Computed values

compound & space group & system & method & remark & result \\
\hline
hydroxylated α-cristobalite SiO2(101) (single silanols, 4.9 OH/nm²) & - & C atom (in C7H20HfN3; bonded to 3 H and C; one of 2 alike) of the adsorbed product of the step O-Hf(NEtMe)3* + MeNH2 → O-Hf(NHMe)(NEtMe)2* + HNEtMe (earlier: Hf(NEtMe)4 binds at O-H and loses NEtMe as HNEtMe), coverage 0.61 per nm² & HSE06 ΔSCF on r2SCAN+rVV10 geometries & not checked against measurements; the product may have lower forms & C 1s core-level shift vs. C bound to 3 H and another C in gas-phase TEMAH -0.36 eV \\
neutral complex [TaO(C6H4NO2)(OH)2(H2O)] in water & - & distorted octahedral, singlet, ligand bound by 1 carboxyl O and 1 ring N; ligand, in any protonation state: picolinate & B3LYP-D4/C-PCM with no outer waters & - & largest harmonic wavenumber 3829 1/cm \\
α-Al2O3 & #167 & C substitutional on Al paired with an O interstitial (C_Al–O_i), charge +2, spin 1/2, about C1 symmetry, nucleus: Al with 6 O at 1.85 to 1.99 Å, 1.86 Å from the atom with the most spin & DD-PBE0 on HSE06 geometries & - & quadrupole coupling constant CQ(²⁷Al) 2.76 MHz; Voronoi atomic spin population ρ -0.003 electrons \\
Al2Mg & #141 & (100) top surface, current in that plane and perpendicular to [010], single crystal with fully diffuse surfaces & r2SCAN + a Boltzmann size-effect model & not checked against measurements; its bulk resistivity comes from a calculation that missed its lab check & 295 K resistivity of a square nanowire, 5 nm × 5 nm cross-section 25.1 μΩ cm; 295 K resistivity of a square nanowire, 10 nm × 10 nm cross-section 15.6 μΩ cm; 295 K resistivity of a square nanowire, 20 nm × 20 nm cross-section 10.8 μΩ cm \\
beta-Ga2O3 & #12 & Zn substitutional on Ga (Zn_Ga), charge +1, spin 1, on the Ga site with 4 O at a mean 1.84 Å, about Cs symmetry & r2SCAN on HSE06 geometries & - & summed spin population Σρ(Ga) -0.05 electrons; summed spin population Σρ(O) 2.03 electrons; summed spin population Σρ(Zn) 0.02 electrons \\
the gas-phase dissociative electron attachment e⁻ + PCl2(NCO) → PCl(NCO)⁻ + Cl & - & - & PBE0-D3(BJ)//ωB97X-D3(BJ) & not checked against measurements & thermochemical onset at 0 K 1.67 eV \\
Cl at the Σ11 (113)[1-10] STGB of Rh (fcc) & - & substituting for Rh, 2.78 solute atoms per nm² & LAK + Landauer transport & the same calculation in r2SCAN missed its lab check on pure metals' clean boundaries & solute-induced increase in specific grain boundary resistance 0.137 fΩ m²; specific resistance 0.323 fΩ m²; mean electron reflection probability 43.6 %; Landauer conductance per unit area 1.347 ×10¹⁵ S/m² \\
gas-phase abstraction TS connecting the reactants MoBr4 + SiH3 to the products MoBr3 + SiH3Br & - & quartet path & ωB97X-D3(BJ) & - & d(Mo–Br) of the breaking bond 2.46 angstrom; Mayer bond order of the breaking Mo–Br bond 0.82; Si-Br distance (forming bond) 2.58 angstrom; Mayer bond index for the forming Si-Br bond 0.51 \\
gas-phase dissociation Si(nBu)F2⁺ → Si(nBu)F⁺ + F & - & - & ωB97M-V//ωB97X-D3(BJ) & not checked against measurements & reaction energy for dissociation at 0 K 6.25 eV \\
gas-phase reaction SnMe2(NH2)2 → SnMe2(NH2) + NH2 & - & - & a collision-limit estimate on ωB97M-V//PBE0-D3(BJ) & not checked against measurements & log10 of an upper bound on the high-pressure rate constant in s⁻¹ at 200 °C -16.5; log10 of an upper bound on the high-pressure rate constant in s⁻¹ at 300 °C -10.4; log10 of an upper bound on the high-pressure rate constant in s⁻¹ at 400 °C -6.1 \\
gaseous VBr4 & - & - & ωB97M-V//PBE0-D3(BJ) & - & ground-state spin multiplicity (2S+1) 2 \\
OH-terminated amorphous HfO2 (6.7 OH nm⁻²) & - & reaction Ta(NMe2)5 → Ta(NMe2)4* + NMe2* (with one of the surface's OH pulled off it and onto the Ta, so that the unit has no bond to the surface; Ta(NMe2)5 = pentakis(dimethylamido)tantalum), 1.19 nm² cell, gas at 10 Pa & transition-state theory on ωB97M-V//r2SCAN+rVV10 & r2SCAN+rVV10 missed its lab check on sticking probabilities; a lower, reacted state exists; one patch of a glass that a learned potential made; with estimated vibrations & common logarithm of the forward reaction rate coefficient (per second, from the adsorbed state) at 250 °C 3.7 \\
4H-SiC & - & Si monovacancy (V_Si), 4H polytype, charge -2, spin 1, on the quasi-cubic site of Si, about Cs symmetry, nucleus: C with 4 Si at 1.87 to 1.91 Å, 2.95 Å from the atom with the most spin, mean of 2 alike & HSE & not fully relaxed & principal ¹³C hyperfine coupling constant of smallest magnitude 7.67 MHz; principal ¹³C hyperfine coupling constant of intermediate magnitude 7.73 MHz; largest-magnitude principal component of the carbon-13 HFC tensor 13.0 MHz; core spin-polarisation contribution to the ¹³C Fermi contact term -1.64 MHz \\
gas-phase DEA reaction LuBr2 + e⁻ → LuBr⁻ + Br & - & - & B2GP-PLYP-D3(BJ)//ωB97X-D3(BJ) & not checked against measurements & thermochemical onset at 0 K 3.47 eV \\
an isolated pair of neutral Co atoms & - & lowest electronic state found, head-on collision, by centre-of-mass energy & scalar-relativistic CCSD(T) & not checked against measurements & closest-approach distance at 1000 eV 0.520 angstrom; closest-approach distance at 3000 eV 0.3695 angstrom \\
NH2* adlayer on TiSi(210) (Si termination, b < c < a) & - & 0.97 nm² cell & optB88-vdW//rev-vdW-DF2 & not checked against measurements & average formation energy per adsorbed species at 1.0 per square nanometre, relative to NH3 and H2 in the gas phase -0.75 eV; average formation energy per adsorbed species at 4.1 per square nanometre, relative to NH3 and H2 in the gas phase -0.66 eV; average formation energy per adsorbed species at 6.2 per square nanometre, relative to NH3 and H2 in the gas phase -0.55 eV; average formation energy per adsorbed species at 8.2 per square nanometre, relative to NH3 and H2 in the gas phase -0.52 eV; average formation energy per adsorbed species at 12.3 per square nanometre, relative to NH3 and H2 in the gas phase -0.28 eV; average formation energy per adsorbed species at 13.3 per square nanometre, relative to NH3 and H2 in the gas phase -0.22 eV \\
amorphous carbon hydrogenated to 36 at.% H (model composition C96H54) & - & one Kr atom, at one cell's bottleneck, in a ring of 24 C atoms, centred 1.75 Å from the nearest atom of the undisturbed glass, closest contact Kr to H 2.17 Å & r2SCAN+rVV10 & the glass is a bond-switching model & diffusion jump length λ 4.7 angstrom; maximum host-atom displacement between the endpoints of the migration step 0.5 angstrom; single-jump Ea from the less stable side (coarser settings) 1.55 eV; hopping barrier for that one jump from its deeper minimum, using coarser settings 2.39 eV \\
gallium zinc oxide (amorphous, 1 Ga per 1 Zn) & - & O atom (bonded to 2 Ga and 1 Zn; 2.49 Å from the defect) at interstitial H (charge -1; as H on metal; nearest metals Zn at 1.6 Å, Ga at 2.2 Å, Ga at 2.4 Å, Ga at 2.9 Å and Ga at 3.0 Å) & r²SCAN & not checked against measurements; a learned potential made the glass; usually not the lowest form at this charge; without the cell's charged background, about 0.2 eV higher per unit of positive charge; with the core hole its sign may differ & O 1s binding energy shift in the initial-state approximation, relative to the O mean in the pristine film -0.31 eV; initial-state O 1s core-level shift (CLS) from the same atom's binding energy in the pristine structure -0.07 eV \\
gas-phase dissociative ionization e⁻ + AlMe2(SMe) → AlMe(SMe) + CH3⁺ + 2 e⁻ & - & - & ωB97M-V//ωB97X-D3(BJ) & not checked against measurements & thermochemical onset at 0 K 13.34 eV \\
NiAl & Pm-3m & in compression along [100], other stresses relaxed & r²SCAN & past the first instability in r2SCAN & [010] lateral strain at a longitudinal compressive strain of 12% 4.7 %; [010] lateral strain at a longitudinal compressive strain of 14% 5.4 %; [010] lateral strain at a longitudinal compressive strain of 16% 6.0 %; [010] lateral strain at a longitudinal compressive strain of 18% 6.7 %; [010] lateral strain at a longitudinal compressive strain of 20% 7.3 %; [010] lateral strain at a longitudinal compressive strain of 22% 8.0 % \\
TiN(111) with a full monolayer of O at the next-layer N lattice sites and 1/3 ML H bonded to O & - & reaction O-H* + Ru(EtCp)(NC4H4) → O-Ru(EtCp)* + pyrrole (Ru(EtCp)(NC4H4) = (ethylcyclopentadienyl)(pyrrolyl)ruthenium), 0.93 nm² cell & optB88-vdW//r2SCAN+rVV10 & r2SCAN+rVV10 missed its lab check on barriers; a higher saddle may lie on the way; an unconfirmed saddle & surface reaction barrier starting from the adsorbed state 1.41 eV; energy of the transition state with respect to the separated reactants -0.07 eV \\
4H-SiC(11-20)/SiO2 interface structure & - & C atom (bonded to 3 Si at 1.79 to 1.81 Å; 0.0 Å from the defect's centre; 0.8 Å into the 4H-SiC from the interface) at a C dangling bond (backed by three Si) (charge -1; 0.8 Å into the 4H-SiC from the interface) in a stack & HSE & one small model of the interface & ground-state intrinsic atomic orbital (IAO) charge on the carbon atom -1.22 e \\
a-Al2O3/a-In3GaZn2O8 interface with a nearby oxygen vacancy & - & 0.6 Å into the amorphous In3GaZn2O8 from interface 2, total charge 0, reaction: the O vacancy + H2 → 2 H on its cations & HSE & one path at one site in one model; an end point may not be fully relaxed; the path dips below its end; the products have a lower arrangement; not checked against measurements & FS energy referenced to the separated reactants, neutral site and gas-phase H2 0.16 eV \\
clean (110) facet of Mo & - & reaction Ru(tmm)(CO)3 → C7H5O3Ru* + H* (by C-H scission; Ru(tmm)(CO)3 = tricarbonyl(trimethylenemethane)ruthenium) at a full inhibitor layer of butanethiol (bound by BuSH → C4H9S* + ½ H2; 5.9 per nm²), 1.54 nm² cell, gas at 10 Pa & transition-state theory on rev-vdW-DF2//r2SCAN+rVV10 & not checked against measurements; from a constrained structure, not a true saddle; the final products' energy is unknown; the inhibitors move aside, over an unknown barrier; with estimated vibrations & log10(net TOF / s⁻¹) at 150 °C, without competing reactions -43.4; log10(net TOF / s⁻¹) at 250 °C, without competing reactions -35.7; log10(net TOF / s⁻¹) at 350 °C, without competing reactions -30.4 \\